{"formula": "bare TiN(100)", "case": "reaction toluidine → C7H8N* + H* (by C-H scission, on the surface's metal atoms; toluidine = p-toluidine), 1.16 nm² cell, gas at 10 Pa", "xc": "transition-state theory on r2SCAN+rVV10", "remark": "this method missed its lab check on sticking probabilities", "Arrhenius activation energy Ea with the adsorbed state as initial state, T = 250 °C [eV]": 1.40, "base-10 logarithm of the Arrhenius A factor for reaction from the adsorbed precursor state in s⁻¹ at 250 °C": 13.2, "log10 of the rate constant from the adsorbed state in s⁻¹ at 250 °C": -0.3, "lg(k_rev/s⁻¹), T = 250 °C": 6.7, "log10 of the reactive uptake coefficient at 250 °C": -4.9}
{"formula": "clean molybdenum (110) surface", "case": "reaction MoCp2H2 → C10H11Mo* + H* (by C-H scission; MoCp2H2 = bis(cyclopentadienyl)dihydridomolybdenum) at a full inhibitor layer of acetylacetone (enol) (bound by Hacac → C5H7O2* + ½ H2; 3.3 per nm²), less one molecule per cell,, supercell area 1.54 nm², p_gas = 10 Pa", "xc": "transition-state theory on r2SCAN+rVV10", "remark": "not checked against measurements; the top may be a constrained point on the way into the layer; with estimated vibrations", "Arrhenius activation energy Ea with the adsorbed state as initial state, T = 250 °C [eV]": 1.59, "base-10 logarithm of the Arrhenius A factor for reaction from the adsorbed precursor state in s⁻¹ at 250 °C": 11.9, "log10 of the rate constant from the adsorbed state in s⁻¹ at 250 °C": -3.4, "lg(k_rev/s⁻¹), T = 250 °C": 9.2, "log10 of the reactive uptake coefficient at 250 °C": -13.6}
{"formula": "amorphous SiO2 surface with an OH density of 4.1 nm⁻²", "case": "reaction [C5H8O2]H* + RuO4 → [C5H8O2]ORuO2(OH)* at a full inhibitor layer of pivalic acid (bound by tBuCOOH + OH* → C5H9O2* + H2O; 2.8 per nm²), supercell area 1.45 nm², p_gas = 10 Pa", "xc": "transition-state theory on HSE06-D3(BJ)//r2SCAN+rVV10", "remark": "not checked against measurements; one patch of a glass that a learned potential made; the slab has a lower form; with estimated vibrations", "Arrhenius activation energy Ea with the adsorbed state as initial state, T = 250 °C [eV]": 1.35, "log10 of the rate constant from the adsorbed state in s⁻¹ at 250 °C": -0.8, "lg(k_rev/s⁻¹), T = 250 °C": -12.8, "log10 of the reactive uptake coefficient at 250 °C": -11.6}
{"formula": "amorphous Si3N4 at coverages of 4.3 NH2/nm² and 4.3 NH/nm² after conversion of one N-H* site to N-MoF5* by MoF6 with release of HF", "case": "reaction MoF5* + H2 → MoHF4* + HF, supercell area 1.16 nm², p_gas = 10 Pa", "xc": "transition-state theory on rev-vdW-DF2//r2SCAN+rVV10", "remark": "not checked against measurements; its edge-sharing tetrahedra may be unusually reactive; one patch of a glass that a learned potential made; the precursor's own reaction is doubtful; the saddle may be that of another motion; the slab has a lower form", "Arrhenius activation energy Ea with the adsorbed state as initial state, T = 250 °C [eV]": 1.03, "log10 of the rate constant from the adsorbed state in s⁻¹ at 250 °C": -0.7, "lg(k_rev/s⁻¹), T = 250 °C": 11.6, "log10 of the reactive uptake coefficient at 250 °C": -14.8}
{"formula": "clean tungsten (110) surface", "case": "reaction Mo(NtBu)2(NMe2)2 → Mo(NtBu)2(NMe2)* + NMe2* (Mo(NtBu)2(NMe2)2 = bis(tert-butylimido)bis(dimethylamido)molybdenum) at a full inhibitor layer of aniline (bound by aniline → C6H6N* + ½ H2; 2.0 per nm²), less one molecule per cell,, supercell area 1.48 nm², p_gas = 10 Pa", "xc": "transition-state theory on rev-vdW-DF2//r2SCAN+rVV10", "remark": "not checked against measurements; with estimated vibrations", "Arrhenius activation energy Ea with the adsorbed state as initial state, T = 250 °C [eV]": 0.49, "log10 of the rate constant from the adsorbed state in s⁻¹ at 250 °C": 8.4, "lg(k_rev/s⁻¹), T = 250 °C": 2.9, "log10 of the reactive uptake coefficient at 250 °C": 0.0}
{"formula": "m-ZrO2(-111) hydroxylated with 4.5 bridging OH nm⁻²", "case": "reaction [C4H11O3P]* + Ru(tmm)(CO)3 → [C4H11O3P]Ru(tmm)(CO)2* + CO (Ru(tmm)(CO)3 = tricarbonyl(trimethylenemethane)ruthenium) at a full inhibitor layer of butylphosphonic acid (bound by BuPO3H2 + OH* → PC4H10O3* + H2O; 4.5 per nm²), less one molecule per cell,, supercell area 1.33 nm², p_gas = 10 Pa", "xc": "transition-state theory on HSE06-D3(BJ)//r2SCAN+rVV10", "remark": "not checked against measurements; from a constrained structure, not a true saddle; the reference layer relaxed to a lower form; with estimated vibrations", "Arrhenius activation energy Ea with the adsorbed state as initial state, T = 250 °C [eV]": 2.45, "log10 of the rate constant from the adsorbed state in s⁻¹ at 250 °C": -10.4, "lg(k_rev/s⁻¹), T = 250 °C": 6.2, "log10 of the reactive uptake coefficient at 250 °C": -23.5}
{"formula": "clean ruthenium (0001) surface", "case": "reaction C6H13S* + H2O → HexSH + OH* at a full inhibitor layer of hexanethiol (bound by HexSH → C6H13S* + ½ H2; 5.7 per nm²), supercell area 1.57 nm², p_gas = 10 Pa", "xc": "transition-state theory on r2SCAN+rVV10", "remark": "this method missed its lab check on layers' densities and losses; a higher saddle may lie on the way", "Arrhenius activation energy Ea with the adsorbed state as initial state, T = 250 °C [eV]": 1.26, "base-10 logarithm of the Arrhenius A factor for reaction from the adsorbed precursor state in s⁻¹ at 250 °C": 12.1, "log10 of the rate constant from the adsorbed state in s⁻¹ at 250 °C": -0.1, "lg(k_rev/s⁻¹), T = 250 °C": 11.8, "log10 of the reactive uptake coefficient at 250 °C": -21.5}
{"formula": "clean platinum (111) surface", "case": "reaction MoO2Cl2 → MoO2Cl* + Cl* at a full inhibitor layer of trimethoxy(propyl)silane (bound by Si(nPr)(OMe)3 → SiC6H15O3* + ½ H2; 1.8 per nm²), supercell area 1.67 nm², p_gas = 10 Pa", "xc": "transition-state theory on optB88-vdW//r2SCAN+rVV10", "remark": "not checked against measurements; from a constrained structure, not a true saddle; the top may be a constrained point on the way into the layer; with estimated vibrations", "Arrhenius activation energy Ea with the adsorbed state as initial state, T = 400 °C [eV]": 0.24, "log10 of the rate constant from the adsorbed state in s⁻¹ at 400 °C": 11.3, "lg(k_rev/s⁻¹), T = 400 °C": 8.6, "log10 of forward reaction events per site per second at 400 °C, disregarding the reverse reaction": 2.6}
{"formula": "amorphous TiO2 surface with an OH density of 4.1 nm⁻²", "case": "reaction O-H* + Ti(NMe2)4 → O-Ti(NMe2)3* + HNMe2 (Ti(NMe2)4 = tetrakis(dimethylamido)titanium) at a full inhibitor layer of bis(dimethylamino)dimethylsilane (bound by SiMe2(NMe2)2 + H* → SiC4H12N* + C2H7N; 2.0 per nm²), supercell area 1.46 nm², p_gas = 10 Pa", "xc": "transition-state theory on r2SCAN+rVV10", "remark": "not checked against measurements; one patch of a glass that a learned potential made; with estimated vibrations", "Arrhenius activation energy Ea with the adsorbed state as initial state, T = 250 °C [eV]": 0.48, "base-10 logarithm of the Arrhenius A factor for reaction from the adsorbed precursor state in s⁻¹ at 250 °C": 8.9, "log10 of the rate constant from the adsorbed state in s⁻¹ at 250 °C": 4.3, "lg(k_rev/s⁻¹), T = 250 °C": 9.8, "log10 of the reactive uptake coefficient at 250 °C": -7.2}
{"formula": "amorphous Al2O3 surface with an OH density of 7.2 nm⁻²", "case": "reaction O-H* + GaMe3 → O-GaMe2* + CH4 (GaMe3 = trimethylgallium) at a full inhibitor layer of (dimethylamino)trimethylsilane (bound by SiMe3(NMe2) + H* → SiC3H9* + C2H7N; 2.7 per nm²), supercell area 1.11 nm², p_gas = 10 Pa", "xc": "transition-state theory on HSE06-D3(BJ)//r2SCAN+rVV10", "remark": "not checked against measurements; one patch of a glass that a learned potential made; the slab has a lower form; with estimated vibrations", "Arrhenius activation energy Ea with the adsorbed state as initial state, T = 250 °C [eV]": 0.96, "log10 of the rate constant from the adsorbed state in s⁻¹ at 250 °C": 0.7, "lg(k_rev/s⁻¹), T = 250 °C": -6.5, "Ea for desorption of the gaseous product (Arrhenius, 250 °C) [eV]": 0.05, "log10(k_des/s⁻¹) of the gaseous product at 250 °C": 12.0, "log10 of the reactive uptake coefficient at 250 °C": -10.0}
{"formula": "clean copper (111) surface", "case": "reaction Hf(NO3)4 → HfN4O12* (with its ring open) at a full inhibitor layer of butanethiol (bound by BuSH → C4H9S* + ½ H2; 6.1 per nm²), less one molecule per cell,, supercell area 1.48 nm², p_gas = 10 Pa", "xc": "transition-state theory on r2SCAN+rVV10", "remark": "not checked against measurements; from a constrained structure, not a true saddle; the adsorbed precursor is ionized, so this holds only at about one per cell; the inhibitors move aside, over an unknown barrier; the top may be a constrained point on the way into the layer; with estimated vibrations", "Arrhenius activation energy Ea with the adsorbed state as initial state, T = 250 °C [eV]": 1.67, "base-10 logarithm of the Arrhenius A factor for reaction from the adsorbed precursor state in s⁻¹ at 250 °C": 13.4, "log10 of the rate constant from the adsorbed state in s⁻¹ at 250 °C": -2.7}
{"formula": "amorphous HfO2 surface with an OH density of 6.7 nm⁻²", "case": "reaction O-H* + MoO2Cl2 → O-MoO2Cl* + HCl at a full inhibitor layer of aniline (bound by aniline + OH* → C6H6N* + H2O; 4.2 per nm²), supercell area 1.19 nm², p_gas = 10 Pa", "xc": "transition-state theory on rev-vdW-DF2//r2SCAN+rVV10", "remark": "not checked against measurements; an unconfirmed saddle; one patch of a glass that a learned potential made; with estimated vibrations", "Arrhenius activation energy Ea with the adsorbed state as initial state, T = 400 °C [eV]": 0.56, "log10 of the rate constant from the adsorbed state in s⁻¹ at 400 °C": 6.5, "log10 of the reactive uptake coefficient at 400 °C": -8.4}
{"formula": "a-Si2N2O (NH2: 1.7 nm⁻², OH: 3.4 nm⁻², NH: 3.4 nm⁻²)", "case": "reaction N-H* + GeCl4 → N-GeCl3* + HCl, supercell area 1.18 nm², p_gas = 10 Pa", "xc": "transition-state theory on ωB97M-V//r2SCAN+rVV10", "remark": "r2SCAN+rVV10 missed its lab check on sticking probabilities; includes a surface proton's move; its edge-sharing tetrahedra may be unusually reactive; one patch of a glass that a learned potential made; the slab has a lower form", "Arrhenius activation energy Ea with the adsorbed state as initial state, T = 250 °C [eV]": 0.69, "log10 of the rate constant from the adsorbed state in s⁻¹ at 250 °C": 6.0}
{"formula": "clean (001) surface of C54-TiSi2", "case": "reaction Ru(dmbd)(CO)3 → Ru(dmbd)(CO)2* + CO* (Ru(dmbd)(CO)3 = tricarbonyl(2,3-dimethylbutadiene)ruthenium), supercell area 1.57 nm², p_gas = 10 Pa", "xc": "transition-state theory on rev-vdW-DF2//r2SCAN+rVV10", "remark": "this method missed its lab check on sticking probabilities; other bonds change too; the slab has a lower form", "Arrhenius activation energy Ea with the adsorbed state as initial state, T = 250 °C [eV]": 0.46, "log10 of the rate constant from the adsorbed state in s⁻¹ at 250 °C": 8.0, "lg(k_rev/s⁻¹), T = 250 °C": 8.2, "log10 of forward reaction events per site per second at 250 °C, disregarding the reverse reaction": 4.1}